Task: estimate the HSE result for the tungsten-zinc pair (W<sub>In</sub>–Zn<sub>Ga</sub>) in indium gallium zinc oxide in No. 10 (ordered-cation cell, In site, coordination number 6 (O), d<sub>avg</sub> = 2.19 Å, M = 1 μB (q = +1), M = 2 μB (q = 0), metastable at q = +1) (remark: such values missed their lab check).
Answer: relaxation energy (charge +1, from the geometry of charge 0) 0.92 eV, Huang Rhys factor (charge +1, from the geometry of charge 0) 20, effective phonon energy (charge +1, along the +1/0 configuration coordinate) 41 meV, effective phonon energy (charge 0, along the +1/0 configuration coordinate) 40 meV and emission width at 0 K (hole capture at charge 0) 0.48 eV

Q: What does HISS give for a substitutional silver impurity at the silicon site in alpha-quartz silicon(IV) oxide in No. 154 (overall spin moment 1 μB when the defect charge is 0, 0 μB when it is -1) (remark: a lower electronic state was found; such values missed their lab check)?
A: The relaxation energy (charge 0, from the geometry of charge -1) is 1.40 eV and the relaxation energy (charge -1, from the geometry of charge 0) is 2.06 eV.

Q: What does HISS give for the fluorine-lutetium pair (F<sub>O</sub>–Lu<sub>Hf</sub>) in monoclinic hafnium(IV) oxide (3-fold Hf-coordinated O site, mean distance 2.08 Å, total magnetic moment 1 μB for q = +1 and 0 μB for q = 0) (remark: from an extrapolated curve; such values missed their lab check)?
A: The relaxation energy (charge +1, from the geometry of charge 0) is 1.34 eV and the Huang Rhys factor (charge +1, from the geometry of charge 0) is 44.

Q: What does DD-r2SCAN give for a substitutional gold impurity at the titanium site in rutile titanium(IV) oxide (net moment 1 μB in the 0 state and 0 μB in the -1 state, metastable atomic configuration in the 0 and -1 states) (remark: one charge is never the lowest (negative U); depends on the cell's size; a lower state was found; such values missed their lab check)?
A: The relaxation energy (charge 0, from the geometry of charge -1) is 1.04 eV, the Huang Rhys factor (charge 0, from the geometry of charge -1) is 24, the effective phonon energy (charge 0, along the 0/-1 configuration coordinate) is 36 meV, the relaxation energy (charge -1, from the geometry of charge 0) is 1.05 eV, the Huang Rhys factor (charge -1, from the geometry of charge 0) is 25 and the effective phonon energy (charge -1, along the 0/-1 configuration coordinate) is 35 meV.

Task: estimate the r²SCAN result for the zirconium-vacancy pair (Zr<sub>Ga</sub>–V<sub>Ga</sub>) in beta-gallium sesquioxide in No. 12 (Ga sites: CN = 4 to O, d<sub>avg</sub> = 1.84 Å, and CN = 4 to O, d<sub>avg</sub> = 1.84 Å, M = 2 μB (q = +2), 1 μB (q = +1)) (remark: the same atoms are lower as another defect; one charge is never the lowest (negative U); the spin is unsure; the pair isn't bound at some charges; from an extrapolated curve; such values missed their lab check).
Answer: relaxation energy (charge +2, from the geometry of charge +1) 1.17 eV

Task: estimate the r²SCAN result for iridium at a substitutional site in c-elemental silicon (overall spin moment 1 μB when the defect charge is 0, 0 μB when it is -1) (remark: one charge would lose its carrier to a band; such values missed their lab check).
Answer: relaxation energy (charge 0, from the geometry of charge -1) 0.13 eV, Huang Rhys factor (charge 0, from the geometry of charge -1) 8.2, effective phonon energy (charge 0, along the 0/-1 configuration coordinate) 16 meV, relaxation energy (charge -1, from the geometry of charge 0) 0.12 eV, Huang Rhys factor (charge -1, from the geometry of charge 0) 7.1 and effective phonon energy (charge -1, along the 0/-1 configuration coordinate) 16 meV

Task: estimate the HSE result for the sulfur-vacancy pair (S<sub>C</sub>–V<sub>Si</sub>) in 4H-carborundum in No. 186 (hk configuration, C(h) and Si(k) sites, total magnetic moment 2 μ_B for q = 0 and 1 μ_B for q = -1) (remark: the spin is unsure; such values missed their lab check).
Answer: relaxation energy (charge 0, from the geometry of charge -1) 0.34 eV, Huang Rhys factor (charge 0, from the geometry of charge -1) 4.9, effective phonon energy (charge 0, along the 0/-1 configuration coordinate) 60 meV, relaxation energy (charge -1, from the geometry of charge 0) 0.34 eV, Huang Rhys factor (charge -1, from the geometry of charge 0) 4.7 and effective phonon energy (charge -1, along the 0/-1 configuration coordinate) 63 meV

Q: What does HISS give for a substitutional zinc impurity at the zirconium site in baddeleyite (zirconium(IV) oxide) (overall spin moment 0 μB when the defect charge is 0, 1 μB when it is -1) (remark: one charge is never the lowest (negative U); from an extrapolated curve; such values missed their lab check)?
A: The relaxation energy (charge 0, from the geometry of charge -1) is 4.08 eV and the relaxation energy (charge -1, from the geometry of charge 0) is 4.64 eV.

Q: What does HSE give for an arsenic self-interstitial in zinc blende gallium monoarsenide (spin magnetic moments of 0 and 1 μB in charge states +1 and 0, respectively, metastable in charge state +1) (remark: such values missed their lab check)?
A: The relaxation energy (charge +1, from the geometry of charge 0) is 0.17 eV, the Huang Rhys factor (charge +1, from the geometry of charge 0) is 14, the effective phonon energy (charge +1, along the +1/0 configuration coordinate) is 11 meV, the relaxation energy (charge 0, from the geometry of charge +1) is 0.18 eV, the Huang Rhys factor (charge 0, from the geometry of charge +1) is 14 and the effective phonon energy (charge 0, along the +1/0 configuration coordinate) is 12 meV.

Task: estimate the HSE result for the magnesium-vacancy pair (Mg<sub>Al</sub>–V<sub>Al</sub>) in 2H-aluminium nitride (overall spin moment 3 μB when the defect charge is -1, 2 μB when it is -2) (remark: the spin is unsure; the pair isn't bound at some charges; such values missed their lab check).
Answer: relaxation energy (charge -1, from the geometry of charge -2) 0.60 eV, Huang Rhys factor (charge -1, from the geometry of charge -2) 9.0, effective phonon energy (charge -1, along the -1/-2 configuration coordinate) 55 meV, relaxation energy (charge -2, from the geometry of charge -1) 0.62 eV, Huang Rhys factor (charge -2, from the geometry of charge -1) 8.6 and effective phonon energy (charge -2, along the -1/-2 configuration coordinate) 61 meV

Task: estimate the r²SCAN result for C on La's site in hexagonal La2O3 in P-3m1 (net spin 1 μB at charge -2 and 2 μB at charge -3, in a metastable form at charge -2) (remark: one charge is never the lowest (negative U); the same atoms are lower as another defect; such values missed their lab check).
Answer: relaxation energy (charge -2, from the geometry of charge -3) 1.19 eV, Huang Rhys factor (charge -2, from the geometry of charge -3) 46, effective phonon energy (charge -2, along the -2/-3 configuration coordinate) 22 meV, relaxation energy (charge -3, from the geometry of charge -2) 1.09 eV, Huang Rhys factor (charge -3, from the geometry of charge -2) 31 and effective phonon energy (charge -3, along the -2/-3 configuration coordinate) 30 meV

Task: estimate the DD-r2SCAN result for B on Ge's site in alpha-quartz GeO2 in P3121 (net spin 2 μB at charge +1 and 1 μB at charge 0, in a metastable form at charge +1) (remark: the same atoms are lower as another defect; such values missed their lab check).
Answer: relaxation energy (charge +1, from the geometry of charge 0) 1.34 eV, Huang Rhys factor (charge +1, from the geometry of charge 0) 38, effective phonon energy (charge +1, along the +1/0 configuration coordinate) 31 meV, relaxation energy (charge 0, from the geometry of charge +1) 1.75 eV, Huang Rhys factor (charge 0, from the geometry of charge +1) 38 and effective phonon energy (charge 0, along the +1/0 configuration coordinate) 42 meV

Q: What does r²SCAN give for a substitutional phosphorus impurity at the silicon site in zirconium(IV) silicate in No. 141 (spin magnetic moments of 1 and 0 μB in charge states -2 and -3, respectively, metastable in charge state -3) (remark: one charge is never the lowest (negative U); one charge would lose its carrier to a band; such values missed their lab check)?
A: The relaxation energy (charge -2, from the geometry of charge -3) is 1.10 eV, the Huang Rhys factor (charge -2, from the geometry of charge -3) is 26, the effective phonon energy (charge -2, along the -2/-3 configuration coordinate) is 35 meV, the effective phonon energy (charge -3, along the -2/-3 configuration coordinate) is 33 meV and the emission width at 0 K (hole capture at charge -3) is 0.54 eV.

Task: estimate the HISS result for the aluminum-carbon pair (Al<sub>Si</sub>–C<sub>Si</sub>) in β-trisilicon tetranitride in No. 176 (spin magnetic moments of 1 and 0 μB in charge states 0 and -1, respectively, metastable in charge state -1) (remark: such values missed their lab check).
Answer: relaxation energy (charge 0, from the geometry of charge -1) 0.99 eV, Huang Rhys factor (charge 0, from the geometry of charge -1) 13, effective phonon energy (charge 0, along the 0/-1 configuration coordinate) 67 meV, relaxation energy (charge -1, from the geometry of charge 0) 1.05 eV, Huang Rhys factor (charge -1, from the geometry of charge 0) 13 and effective phonon energy (charge -1, along the 0/-1 configuration coordinate) 73 meV

Q: What does DD-r2SCAN give for the gallium-hydrogen pair (Ga<sub>Al</sub>–H<sub>i</sub>) in sapphire (aluminum(III) oxide) (spin magnetic moments of 0 and 1 μB in charge states +1 and 0, respectively, metastable in charge state 0) (remark: one charge is never the lowest (negative U); from an extrapolated curve; such values missed their lab check)?
A: The relaxation energy (charge 0, from the geometry of charge +1) is 1.97 eV and the Huang Rhys factor (charge 0, from the geometry of charge +1) is 35.

Task: estimate the HSE result for B on C's site next to a vacancy of C in C in Fd-3m (net spin 0 μB at charge +1 and 1 μB at charge 0) (remark: such values missed their lab check).
Answer: relaxation energy (charge +1, from the geometry of charge 0) 0.11 eV, Huang Rhys factor (charge +1, from the geometry of charge 0) 1.3, effective phonon energy (charge +1, along the +1/0 configuration coordinate) 87 meV, relaxation energy (charge 0, from the geometry of charge +1) 0.11 eV, Huang Rhys factor (charge 0, from the geometry of charge +1) 1.3 and effective phonon energy (charge 0, along the +1/0 configuration coordinate) 87 meV